First-principles data

lanthanum magnesium titanate (space group P21/c) | r2SCAN | energy above competing phases 39 meV/atom | cohesive energy 6.66 eV/atom
WSc2Ba3O9 (space group P-3m1) | HSE06 | calculated least direct gap 3.93 eV